Calculated properties

Calculations on intermetallic Li2RhPtGa4 (space group #166) (under biaxial strain of -1% in the (0001) plane) with PBE yield an electronic DOS in a window of about ±0.2 eV centered on the Fermi energy of 0.331 states/eV per atom, a strain energy of 2.046 meV/atom and a mean in-plane stress (negative in compression) of -2.080 GPa.

Calculations on Co2Ni2Al3 (space group R-3m) (+1.2% biaxial strain in the (0001) plane) with PBEsol yield an electronic DOS in a window of about ±0.2 eV centered on the Fermi energy of 1.032 states/eV per atom, a spin polarization ratio near the Fermi energy of -48.00 %, a largest single-site spin moment (m_max) of 1.385 μB, a strain energy of 2.527 meV/atom and a mean in-plane stress (negative in compression) of 3.287 GPa.

Calculations on Ga2SbBr (space group #166) with r²SCAN yield an electronic DOS in a window of about ±0.2 eV centered on the Fermi energy of 0.426 states/eV per atom and an average vF of 6.420 10⁵ m/s.

With PBE, we obtain for molybdenum mononitride (space group #194) (under biaxial strain of -0.8% in the (0001) plane) an electronic DOS in a window of about ±0.2 eV centered on the Fermi energy of 0.393 states/eV per atom, a strain energy of 3.005 meV/atom and a mean in-plane stress (negative in compression) of -5.744 GPa.

Calculations on B2 ScRu (space group Pm-3m) with PW91 yield an electronic DOS in a window of about ±0.2 eV centered on the Fermi energy of 0.941 states/eV per atom and an average vF of 5.065 10⁵ m/s.

Calculations on the lanthanum silver antimonide LaAgSb2 (space group #129) (under biaxial strain of -1.2% in the (100) plane) with PBEsol (remark: doubtful) yield an electronic DOS in a window of about ±0.2 eV centered on the Fermi energy of 0.287 states/eV per atom.

Calculations on Ta2Si3C5 (space group #156) with PBE yield an electronic DOS in a window of about ±0.2 eV centered on the Fermi energy of 0.216 states/eV per atom.

With LDA, we obtain for intermetallic LuCuSn (space group #186) an electronic DOS in a window of about ±0.2 eV centered on the Fermi energy of 0.154 states/eV per atom.

Calculations on ZrSi2-type hafnium digermanide (under biaxial strain of +1% in the (001) plane) with PBEsol yield an electronic DOS in a window of about ±0.2 eV centered on the Fermi energy of 0.267 states/eV per atom, a strain energy of 2.187 meV/atom and a mean in-plane stress (negative in compression) of 2.077 GPa.

Calculations on intermetallic Ta2Ru2IrCo3 (space group #12) (under biaxial strain of -0.75% in the (001) plane) with PBEsol yield an electronic DOS in a window of about ±0.2 eV centered on the Fermi energy of 0.966 states/eV per atom, a strain energy of 3.062 meV/atom and a mean in-plane stress (negative in compression) of -4.932 GPa.

Calculations on the iridium nickel silicide IrNi3Si4 (space group #6) with WC yield an electronic DOS in a window of about ±0.2 eV centered on the Fermi energy of 0.269 states/eV per atom.

With PBE, we obtain for YPb2PS6 (space group #225) an electronic DOS in a window of about ±0.2 eV centered on the Fermi energy of 0.346 states/eV per atom.

Calculations on an atomically thin sheet of hafnium tin telluride HfSnTe4 with LDA (remark: doubtful) yield an electronic DOS in a window of about ±0.2 eV centered on the Fermi energy of 0.346 states/eV per atom.

With PBEsol, we obtain for Ge7C (space group #8) an electronic DOS in a window of about ±0.2 eV centered on the Fermi energy of 0.144 states/eV per atom.

With PBEsol, we obtain for PbHCl (space group P63/mmc) (remark: doubtful) an electronic DOS in a window of about ±0.2 eV centered on the Fermi energy of 0.093 states/eV per atom.

Calculations on the gold tin antimonide Au6SnSb (space group #25) with LDA yield an electronic DOS in a window of about ±0.2 eV centered on the Fermi energy of 0.325 states/eV per atom.